At the PBEsol level, CuTiV (Cmmm) shows a density of states N(E) averaged over approximately E$_F$ ± 0.2 eV of 1.015 states/eV per atom, a Voigt–Reuss–Hill shear modulus of 32.10 GPa, a Young's modulus (Voigt–Reuss–Hill average) of 89.96 GPa, a ν (Hill average) of 0.401, a polycrystalline longitudinal sound velocity of 5.404 km/s and a shear sound speed (polycrystalline) of 2.196 km/s.